Simulation summary

amorphous GaZnO_x (Ga/Zn = 1/5), Ga atom (neighbours O at 1.83, 1.83, 1.99 and 2.21 Å; H at 1.60 Å; nearest metal Zn at 2.91 Å; 1.6 Å from the defect) at an O vacancy holding one H (charge -1; as H on metal; the missing O was bonded to 2 Ga and 1 Zn; nearest metals Ga at 1.7 Å, Zn at 1.8 Å, Ga at 2.5 Å, Zn at 3.1 Å and Zn at 3.3 Å) by HSE06 ΔSCF on r2SCAN geometries (remark: not checked against measurements; a learned potential made the glass; metals trap two of the electrons, and in HSE06 such forms are almost never as stable as charge +1; without the cell's charged background, about 0.2 eV higher per unit of positive charge) -> core-level Ga 2p binding-energy shift (relative to its element's mean in the defect-free film) -0.22 eV
bare α-Al2O3(0001), Ta atom (in C8H24N4Ta; bonded to 4 N, and to O of the surface) of reacted Ta(NMe2)5 (split into C8H24N4Ta (on Al and O) and C2H6N (on Al)), coverage 0.73 per nm² by r2SCAN ΔSCF on r2SCAN+rVV10 geometries (remark: its lab check passed, but had no case like this; its calibration, in a metal, may not carry over; other products may be lower; less sure, as electrons probably drifted into a level that the hole pulls down; less sure for a transition metal in a compound) -> core-level Ta 4f7/2 binding energy (from the vacuum level of the adsorbate-free surface, calibrated to one measured line) 30.90 eV
amorphous InGaZnO_x (In/Ga/Zn molar ratio 3/1/1), O atom (bonded to 1 In, 1 Ga and 2 Zn; 2.93 Å from the defect) at an O vacancy holding one H (charge -1; as H on metal; the missing O was bonded to 2 In and 2 Zn; nearest metals Ga at 1.6 Å, In at 1.6 Å, Zn at 2.1 Å, Ga at 3.2 Å and Zn at 3.4 Å) by HSE06 on r2SCAN geometries (remark: such values missed their lab check; a learned potential made the glass; it may ionize in a larger cell; metals trap two of the electrons, and in HSE06 such forms are almost never as stable as charge +1; the sign means little, as η is near 1) -> quadrupole coupling C_Q of ¹⁷O 2.68 MHz
cubic C (No. 227), (111)[11-2] shear with a fixed superimposed hydrostatic pressure of 4 GPa, other stresses relaxed to their hydrostatic values, stress and strain in excess of the hydrostatic preload by r2SCAN -> true shear stress (at 1.4% shear strain) 7.35 GPa, true shear stress (at 3.5% shear strain) 18.0 GPa, true shear stress (at 7% shear strain) 34.7 GPa, true shear stress (at 10.5% shear strain) 49.9 GPa, true shear stress (at 14% shear strain) 63.4 GPa, true shear stress (at 17.5% shear strain) 75.1 GPa
cubic AlRh (No. 221), H bound to the Rh vacancy by r2SCAN (remark: not checked against measurements) -> log10 of the vacancies per host atom needed to trap half of the H (100 °C) -11.9, log10 of the vacancies per host atom needed to trap half of the H (400 °C) -6.6, log10 of the vacancies per host atom needed to trap half of the H (800 °C) -4.2
alpha-quartz SiO2, F-F pair (FO–FO), lowest-energy configuration for each charge state by DD-r2SCAN (remark: the pair may not be bound; not checked against measurements) -> relaxation volume (charge +2, Fermi level at the valence band top) -14.0 Å³, relaxation volume (charge +2, Fermi level at the conduction band bottom) 27.3 Å³, slope of the formation energy with tensile biaxial strain in the (001) plane (charge +2, Fermi level at the valence band top) 66 meV/%, slope of the formation energy with tensile strain under uniaxial stress along [100] (charge +2, Fermi level at the valence band top, minimum over orientations) -14 meV/%, slope of the formation energy with tensile strain under uniaxial stress along [100] (charge +2, Fermi level at the valence band top, maximum over orientations) 75 meV/%
La-doped ferroelectric orthorhombic HfO2 (Pca2_1) with 12.5% of the cations substituted, the dopants clustered on neighboring sites and charge-compensating vacancies on 3.12% of the O sites, supercell of Hf28La4O62, σ_ij = 0 for all components by HSE06 (remark: not checked against measurements; the polar phase is strongly distorted) -> theoretical band gap (counting any defect levels) 5.76 eV
Cl_O in amorphous In-Ga-Zn-O (In:Ga:Zn = 4:2:3), nearest neighbors of the original O atom: Ga (1.82 Å), Zn (1.97 Å), Zn (2.02 Å), In (2.26 Å), E_F = E_C, vs. ½Cl2 and ½O2 by r2SCAN (remark: a learned potential made the glass; not checked against measurements; one site in one model; includes a lasting rearrangement of the glass) -> formation energy (charge +1) 1.60 eV